In the lab, Pb2SiO4 (P2/m) shows a density of 7600 kg/m³. Calculations on Pb2SiO4 [Cm] with r²SCAN yield a density of 6.12 g/cm³ and an energy above competing phases of 65 meV/atom.
With PBE, we obtain for the thorium cobalt phosphide ThCoP [I41md, No. 109] a density of 9.83 g/cm³, an energy above competing phases of -91 meV/atom, a cohesive energy of 6.08 eV/atom and a states at Fermi level of 0.72 per eV per atom.
In the lab, AgBiS2 (matildite, P-3m1) shows a density of 6.9 g/cm³ (measured density). Calculations on the silver bismuth sulfide AgBiS2 [R-3m, No. 166] with r²SCAN yield a density of 7.11 g/cm³, an energy above competing phases of 8 meV/atom and a cohesive energy of 3.08 eV/atom.
As measured, LiCaAlF6 (P-31c) has a density of 2.94 g/cm³ (colquiriite, measured specific gravity). Calculations on the lithium calcium aluminum fluoride LiCaAlF6 [P-31c, No. 163] with r²SCAN yield a density of 3.00 g/cm³, an energy above competing phases of -19 meV/atom and a cohesive energy of 5.26 eV/atom.
Calculations on GaReNCl7 [Cm] with rev-vdW-DF2 yield a density of 3.32 g/cm³ and an energy above competing phases of 72 meV/atom.
Calculations on Ba2CuO3 [Immm] with r²SCAN yield a density of 6.28 g/cm³, an energy above competing phases of -26 meV/atom and a cohesive energy of 4.94 eV/atom.
In experiments on AgSbF6 (KSbF6 type, cubic, Ia-3), the density is 4.75 g/cm³ (pycnometry). Calculations on AgSbF6 [R-3, No. 148] with r²SCAN yield a density of 4.51 g/cm³, an energy above competing phases of -51 meV/atom and a cohesive energy of 3.56 eV/atom.
Experimentally, BiSCl (Pnma) has a density of 6.04 g/cm³ (298 K, X-ray). With optB86b-vdW, we obtain for BiSCl [P21/m, No. 11] a density of 5.41 g/cm³.
With r2SCAN+rVV10, we obtain for the barium silver selenide BaAg2Se2 [I41/amd, No. 141] a density of 5.89 g/cm³, an energy above competing phases of 60 meV/atom and a cohesive energy of 3.78 eV/atom.
With r²SCAN, we obtain for the Pd-Hg-Pb compound Pd5Hg2Pb [P4/mmm, No. 123] a density of 13.77 g/cm³, an energy above competing phases of 15 meV/atom, a cohesive energy of 3.29 eV/atom and a states at Fermi level of 0.20 per eV per atom.
With rev-vdW-DF2, we obtain for the rubidium iodide RbI3 [C2/m, No. 12] a density of 4.25 g/cm³.
As measured, ZnS (phase not stated) has a density of 4 g/cm³ and a cohesive energy of 145.8 kcal/mol, or 3.161 eV per atom. Calculations on ZnS [P3m1] with r²SCAN yield a density of 4.13 g/cm³, an energy above competing phases of -599 meV/atom and a cohesive energy of 3.19 eV/atom.